Compound	Space group	Case	Functional	Remark	Result	experimental value
AlCu	Pm-3m	-	SCAN	-	density of states within about 0.2 eV of the Fermi energy 0.276 states/eV per atom; average electron speed at the Fermi level 9.411 10⁵ m/s	-
hexagonal Zr₃P₂S₃	No. 189	uniaxially strained by -0.5% along [0001]	LAK	-	density of states within about 0.2 eV of the Fermi energy 0.144 states/eV per atom	-
hexagonal NbMoAs₂	No. 187	sheared by +3.6% between the [11̄00] and [112̄0] axes	AM05	-	density of states within about 0.2 eV of the Fermi energy 0.699 states/eV per atom; total energy per atom referenced to zero strain 4.528 meV atom⁻¹; τ 2.417 GPa	-
Au2Te2S	-	sheet	LDA (VWN)+SOC	-	density of states within about 0.2 eV of the Fermi energy 0.596 states/eV per atom	-
tetragonal Sr₂ZrRuO₆	No. 87	-	TPSS	-	density of states within about 0.2 eV of the Fermi energy 0.274 states/eV per atom; DOS spin polarization near EF -99.90 %; max. atomic spin moment ms 1.415 Bohr magnetons	-
NbReS2Se2	P3m1	-	PBE+D3(BJ)	-	density of states within about 0.2 eV of the Fermi energy 0.742 states/eV per atom; DOS spin polarization near EF 7.93 %; max. atomic spin moment ms 0.184 Bohr magnetons	-
BaCd2Sb2	P-3m1	-	GGA-PBE	doubtful	density of states within about 0.2 eV of the Fermi energy 0.031 states/eV per atom	-
NbCrCN	P3m1	-	WC	-	density of states within about 0.2 eV of the Fermi energy 0.233 states/eV per atom; average electron speed at the Fermi level 2.588 10⁵ m/s	-
trigonal Rh₃Si₂	No. 164	+2% biaxial (0001) strain at constant perpendicular cell length	LAK	-	density of states within about 0.2 eV of the Fermi energy 0.256 states/eV per atom; total energy per atom referenced to zero strain 15.64 meV atom⁻¹; average in-plane normal stress (+ tensile, − compressive) 8.548 GPa	-
cubic Laves phase SrPt₂	-	-	r²SCAN	-	density of states within about 0.2 eV of the Fermi energy 0.611 states/eV per atom; polycrystalline shear modulus in the Voigt-Reuss-Hill approximation 53.66 GPa; Young's modulus E in the Hill approximation 141.2 GPa; stiffness matrix element C11 186.3 GPa; stiffness matrix element C12 98.74 GPa; stiffness matrix element C44 61.49 GPa	-
ScV2N2Br	P-6m2	-	optB88-vdW	-	density of states within about 0.2 eV of the Fermi energy 0.761 states/eV per atom	-
Ca2CuBiO4	P4/mmm	-	PBE+D3(BJ)	-	density of states within about 0.2 eV of the Fermi energy 0.200 states/eV per atom	-
cubic niobium	No. 229	-	GGA-PBEsol	-	density of states within about 0.2 eV of the Fermi energy 1.475 states/eV per atom; average electron speed at the Fermi level 5.752 10⁵ m/s	-
orthorhombic Cd₃Se₂Te	No. 71	-	WC	-	density of states within about 0.2 eV of the Fermi energy 0.212 states/eV per atom	-
orthorhombic Cu₆GaPb	No. 25	uniaxially strained by -3% along [100]	GGA-PBEsol	-	density of states within about 0.2 eV of the Fermi energy 0.287 states/eV per atom; total energy per atom referenced to zero strain 4.088 meV atom⁻¹; σ_uniaxial (tensile > 0) -3.350 GPa	-
trigonal NbMoSe₃Te	No. 156	-	DFT-LDA	-	density of states within about 0.2 eV of the Fermi energy 0.694 states/eV per atom	-
cubic ZnTiIr₂	No. 225	-	DFT-LDA	doubtful	density of states within about 0.2 eV of the Fermi energy 0.100 states/eV per atom	-
trigonal Zr₃STe₅	No. 156	-	optB86b-vdW	-	density of states within about 0.2 eV of the Fermi energy 0.309 states/eV per atom	-
NbSnSe2Te2	-	sheet, +2.4% biaxial strain in its plane	GGA-PBE	-	density of states within about 0.2 eV of the Fermi energy 0.434 states/eV per atom; total energy per atom referenced to zero strain 7.588 meV atom⁻¹; average in-plane stress (tensile positive) 1.160 N/m	-
tetragonal NiCuAl₃	No. 107	-	GGA-PBEsol	-	density of states within about 0.2 eV of the Fermi energy 0.403 states/eV per atom	-
orthorhombic Hf₂SiGe	No. 47	-	r²SCAN	-	density of states within about 0.2 eV of the Fermi energy 0.388 states/eV per atom	-
tetragonal Ti₄TaC₅	No. 139	at the lattice parameters of Zr₄TaC₅	GGA-PBE	-	density of states within about 0.2 eV of the Fermi energy 0.245 states/eV per atom	-
L12 Ni₃Fe	No. 221	-	GGA-PBE	-	density of states within about 0.2 eV of the Fermi energy 0.725 states/eV per atom; DOS spin polarization near EF -59.09 %; max. atomic spin moment ms 2.855 Bohr magnetons	ordered moment = 3.1 μB (single crystal, for Fe, 300 K, atomically ordered, neutron scattering)
rhombohedral nickel trialuminide	No. 166	-	GGA-PBE	doubtful	density of states within about 0.2 eV of the Fermi energy 0.288 states/eV per atom	-
monoclinic AsSb₃	No. 8	+1% biaxial (100) strain at constant perpendicular cell length	r²SCAN	doubtful	density of states within about 0.2 eV of the Fermi energy 0.033 states/eV per atom	-
rhombohedral PbNi₃SnS₂	No. 166	-	RPBE	-	density of states within about 0.2 eV of the Fermi energy 0.505 states/eV per atom	-
hexagonal niobium diboride	-	uniaxially strained by +2% along [0001]	r²SCAN	-	density of states within about 0.2 eV of the Fermi energy 0.345 states/eV per atom; average electron speed at the Fermi level 8.449 10⁵ m/s; total energy per atom referenced to zero strain 4.036 meV atom⁻¹; σ_uniaxial (tensile > 0) 6.570 GPa	-
WP2	Cmc21	+2.4% shear strain between [010] and [001]	GGA-PBE	-	density of states within about 0.2 eV of the Fermi energy 0.182 states/eV per atom	-
tetragonal CuAl₄	No. 139	-	GGA-PBEsol	-	density of states within about 0.2 eV of the Fermi energy 0.338 states/eV per atom; ħω_p (directional average) 9.360 eV; bare in-plane plasma frequency ωp,ab 9.822 eV; free-carrier plasma energy in the c direction 8.360 eV; direction-averaged ρλ 7.005 10⁻¹⁶ Ω m²; in-plane ρ0 × λ (⊥ c) 6.531 10⁻¹⁶ Ω m²	-
cubic CaVO3	Pm-3m	-	GGA-PBE	-	density of states within about 0.2 eV of the Fermi energy 0.319 states/eV per atom; DOS spin polarization near EF 17.01 %	-
CsCl-type TaRu	-	-	DFT-LDA	-	density of states within about 0.2 eV of the Fermi energy 1.428 states/eV per atom; average electron speed at the Fermi level 3.470 10⁵ m/s	-
trigonal SnMoS₂Se₂	No. 156	+1.6% biaxial (0001) strain at constant perpendicular cell length	PBE+D3(BJ)	-	density of states within about 0.2 eV of the Fermi energy 0.217 states/eV per atom; total energy per atom referenced to zero strain 5.347 meV atom⁻¹; average in-plane normal stress (+ tensile, − compressive) 2.689 GPa	-